orthorhombic Hf6FeCo5 in Immm
functional: r2SCAN with spin–orbit coupling
local orbital moment on Fe for spin quantisation along the a axis: 0.021 μ_B
Fe orbital moment for magnetization along the c axis: 0.021 μ_B

cubic K2PbNi(NO2)6 in Fm-3
functional: r2SCAN+U
average Bader volume per K atom: 20.8 Å3
average Bader volume per Pb atom: 19.9 Å3
average Bader volume per Ni atom: 9.1 Å3
average Bader volume per N atom: 7.8 Å3
average Bader volume per O atom: 14.8 Å3

monoclinic PbGe(PO4)2 in C2/m
functional: DFT-r2SCAN
splitting of the top two valence bands: 0.17 eV

orthorhombic La3BSe6 in Cmc21
functional: DFT-HSE06
calculated Eg^dir: 2.28 eV
calculated SOC-corrected band gap: 2.25 eV

monoclinic TlPbGeTe3 in P21/m
functional: r2SCAN+rVV10
Ge–Te nearest-neighbor distance: 2.64 Å
Pb–Te nearest-neighbor distance: 3.05 Å
Tl–Te nearest-neighbor distance: 3.35 Å

tetragonal Ba7SnBi2O2 in I4/mmm
functional: r2SCAN+rVV10
K/G: 1.64
longitudinal speed of sound: 3.38 km s⁻¹
shear wave velocity: 1.96 km s⁻¹
mean acoustic wave velocity: 2.18 km s⁻¹
Debye temperature θD: 199 K
minimum lattice thermal conductivity κ_min: 0.38 W/m-K

cubic Cr3Ir in Pm-3n
functional: DFT-r2SCAN
bulk modulus B: 169 GPa

monoclinic HfTiNb2C4 in P2/m
functional: DFT-r2SCAN
color coordinate L*: 65
CIE 1976 a* coordinate: 1
colour coordinate b*: -10
C*ab: 10

monoclinic Y6Ge2PS3 in C2/m
functional: DFT-r2SCAN
electron occupation of the 4d subshell per yttrium atom: 2.0
electron occupation of the 4s subshell per germanium atom: 1.3
EF-referenced center of mass of the occupied Ge 4s partial DOS: -8.21 eV
electron occupation of the 4p subshell per germanium atom: 3.2
EF-referenced center of mass of the occupied Ge 4p partial DOS: -1.71 eV
electron occupation of the 3p subshell per phosphorus atom: 4.0

tetragonal Y3Ni4B4N3 in I4/mmm
functional: DFT-r2SCAN
yttrium 4d density of states at the Fermi energy per eV per yttrium atom: 0.43
nickel 3d density of states at the Fermi energy per eV per nickel atom: 0.58
boron 2p density of states at the Fermi energy per eV per boron atom: 0.22
nitrogen 2p density of states at the Fermi energy per eV per nitrogen atom: 0.093

Pd4PtZn5 in P4/mmm
functional: DFT-r2SCAN
electron occupation of the 4d subshell per palladium atom: 9.6
EF-referenced center of mass of the occupied Pd 4d partial DOS: -3.33 eV
electron occupation of the 5d subshell per platinum atom: 9.3
EF-referenced center of mass of the occupied Pt 5d partial DOS: -3.55 eV
electron occupation of the 3d subshell per zinc atom: 10
EF-referenced center of mass of the occupied Zn 3d partial DOS: -7.50 eV

tetragonal ScCuP2 in P4/nmm
functional: DFT-r2SCAN
(ρλ)_max (worst transport axis): 163 ×10⁻¹⁶ Ω m²

tetragonal LaEuH5 in I41md
functional: DFT-r2SCAN
electron occupation of the 4f subshell per europium atom: 6.8
EF-referenced center of mass of the occupied Eu 4f partial DOS: -0.24 eV
electron occupation of the 1s subshell per hydrogen atom: 1.1
EF-referenced center of mass of the occupied H 1s partial DOS: -3.96 eV

tetragonal La2Rh5Ga2Sn in P4/mbm
functional: DFT-r2SCAN
electron occupation of the 4s subshell per gallium atom: 1.1
EF-referenced center of mass of the occupied Ga 4s partial DOS: -7.31 eV
electron occupation of the 4p subshell per gallium atom: 2.0
EF-referenced center of mass of the occupied Ga 4p partial DOS: -3.33 eV
electron occupation of the 5s subshell per tin atom: 1.3
EF-referenced center of mass of the occupied Sn 5s partial DOS: -7.95 eV

rhombohedral InSbTe2 in R3m
functional: r2SCAN+rVV10
(ρλ)_max (worst transport axis): 357 ×10⁻¹⁶ Ω m²

L12 TbTl3
functional: DFT-r2SCAN
remark: metallic, and in good metals electrons carry most of the heat
K/G: 3.00
longitudinal speed of sound: 2.57 km s⁻¹
shear wave velocity: 1.24 km s⁻¹
mean acoustic wave velocity: 1.39 km s⁻¹
Debye temperature θD: 139 K
minimum lattice thermal conductivity κ_min: 0.32 W/m-K